Simulation summary

compound  symmetry  functional  remark  energy of mixing from BaWO4 and SrWO4 in the I41/a structure [meV/atom]
W2SrBaO8  I-4  rSCAN  doubtful: it includes the strain energy of another functional's geometry  10.88